| formula | space group | system | method | remark | result | lab value |
|---|---|---|---|---|---|---|
| Au₄ZrO₄ | I4̄m2, #119 | - | r2SCAN | - | average volume per atom 15.4 Å³ per atom | - |
| ZnFeInO₄ | P4/mmm, #123 | - | r2SCAN+U | - | maximum atomic magnetic moment μ_max 3.71 μB; net magnetization 0.00 T; energy change from FM to the most stable non-FM ordering -115 meV per magnetic atom | - |
| Sr3La2As4 | C2/m | - | r2SCAN | - | average volume per atom 32.2 Å³ per atom | - |
| Sr₄Ca₄Ti₃Ge₅O₂₄ | P1, #1 | - | r2SCAN | - | calculated band gap 3.25 eV | - |
| Ir3Pt2P2 | I41/amd | - | r2SCAN+rVV10 | - | total magnetic moment per atom 0.00 Bohr magnetons per atom | - |
| BiMg3O5 | P-1 | - | r2SCAN+rVV10 | - | calculated band gap 0.75 eV | - |
| LaRuF₇ | P2₁2₁2₁, #19 | - | r2SCAN+rVV10 | - | ΔH_f -3.07 eV/atom | - |
| La₉Ni₅O₁₉ | Fmm2, #42 | - | r2SCAN+U | - | bulk modulus B_0 132 GPa | - |
| Ni₂·H₂O | Pc, #7 | - | r2SCAN+rVV10 | - | maximum atomic magnetic moment μ_max 0.93 μB; abs((N_↑ − N_↓)/(N_↑ + N_↓)) at E_F 72 % | - |
| Ca₃Zr₄As₃ | Im3̄m, #229 | - | r2SCAN | - | theoretical density 4.76 g/cm³; ΔE vs. competing phases 306 meV atom⁻¹; cohesive energy 4.49 eV/atom; electronic DOS g(E_F) 0.65 per eV per atom | - |
| HfCo₂Bi | Fm3̄m, #225 | - | r2SCAN+rVV10 | - | ΔH_f 0.03 eV/atom | - |
| niobium pentoxide | Pbam, #55 | nonmagnetic calculation | r2SCAN | - | theoretical density 5.12 g/cm³; cohesive energy 6.72 eV/atom | Nb2O5 (phase not stated): density 4.55 g/cm³, cohesive energy 6.79 eV per atom |
| In3N | P-4m2 | - | r2SCAN | - | average volume per atom 21.1 Å³ per atom | - |
| Ni5N | I4/m | (110) surface, no spin | r2SCAN | - | surface formation energy 2.11 J/m² | - |
| AgAsSe₃ | Cmce, #64 | - | r2SCAN+rVV10 | - | average volume per atom 26.3 Å³ per atom | - |
| SrMgGe₂ | Pnma, #62 | - | r2SCAN | - | average volume per atom 24.0 Å³ per atom | - |
| PbInTiS₄ | Pnma, #62 | - | r2SCAN | - | rigidity modulus 35 GPa; Young's modulus 89 GPa | - |
| MgSc₂TaS₆ | Imma, #74 | - | r2SCAN+rVV10 | - | ΔH_f -1.77 eV/atom | - |
| Ag3SbS4 | I-42m | (101) surface | r2SCAN+rVV10 | perhaps lowered by a distortion | surface formation energy 0.37 J/m² | - |
| Nb₂VO₇ | P2₁/c, #14 | - | r2SCAN+U+rVV10 | the magnetic order is undecided | maximum atomic magnetic moment μ_max 0.84 μB; net magnetization 0.10 T; energy change from FM to the most stable non-FM ordering 0.0 meV per magnetic atom | - |
| TcMn₂B | I4̄, #82 | double counting: fixed, bands: pbesol, kelvin: 600 | PBEsol+DMFT at 600 K with a fixed double counting | - | DMFT magnetic-ion character of the band-edge states (lesser of the two edge values, 0 if there is no gap or a broad band defines it) 0.00 % | - |
| GdBi₃O₆ | P4̄2m, #111 | - | r2SCAN+rVV10 | the magnetic order is undecided | total magnetic moment per atom 0.00 Bohr magnetons per atom | - |
| Re₃OsN | Pmm2, #25 | - | r2SCAN | - | ΔH_f -0.09 eV/atom | - |
| CuHgPCl | P2₁/c, #14 | - | r2SCAN+rVV10 | - | average volume per atom 19.8 Å³ per atom | - |
| K3SrF5 | Cm | - | r2SCAN | - | calculated band gap 6.67 eV | - |
| TiTaNb₂C₄ | R3̄m, #166 | - | the RPA on the bulk modulus (on r2SCAN's orbitals) | - | random phase approximation (RPA) bulk modulus B 304 GPa | - |
| pentaniobium trisilicide | I4/mcm, #140 | - | r2SCAN | - | −ΔE_rxn for H₂ uptake 0.17 eV per molecule; first-step H₂ uptake by mass 0.43 % | - |
| MnFeAs(112̄1) surface | P6̄2m, #189 | - | r2SCAN | - | surface formation energy 0.90 J/m² | - |
| CoNi₂(011̄2) surface | P3̄m1, #164 | - | r2SCAN | - | surface formation energy 2.42 J/m² | - |
| SbB₂O₂F₅ | P1, #1 | - | HSE06 | - | calculated minimum direct band gap 6.90 eV | - |
| SnMo₂Se₅ | P2₁/m, #11 | - | r2SCAN+rVV10 | - | ΔH_f -0.51 eV/atom | - |
| Cu₂TaAl | Cm, #8 | nonmagnetic calculation | r2SCAN | - | average volume per atom 13.7 Å³ per atom | - |